compound, space group, case, method, remark, result
NiAl, Pm-3m, "dissolved Mn, rich limits set by the pure elements or spontaneous vacancies, ignoring other compounds", PBEsol on r²SCAN geometries, the same calculation in r2SCAN missed its lab check; this route is in doubt, "Q (V_Ni mechanism, equilibrium, Ni-rich, from the most stable site) 5.11 eV; equilibrium activation energy Q for diffusion via Ni vacancies in the Al-rich limit, measured from its lowest-energy site 2.64 eV"
NiSi, Pnma, "dissolved Ag, rich limits set by the pure elements or spontaneous vacancies, ignoring other compounds", optB86b-vdW on r²SCAN geometries, the same calculation in r2SCAN missed its lab check; this route is in doubt, "Q (V_Ni mechanism, equilibrium, Ni-rich, from the most stable site) 5.99 eV; equilibrium activation energy Q for diffusion via Si vacancies in the Ni-rich limit, measured from its lowest-energy site 2.17 eV; equilibrium activation energy Q for diffusion via Ni vacancies in the Si-rich limit, measured from its lowest-energy site 3.29 eV; Q (V_Si mechanism, equilibrium, Si-rich, from the most stable site) 3.40 eV"